First-principles data

r2SCAN+rVV10 predicts that C16H24AgKN4O12 in I4/m has a compression modulus of 20 GPa. r2SCAN+U gives Al3CrO6 in Pc a compression modulus of 250 GPa.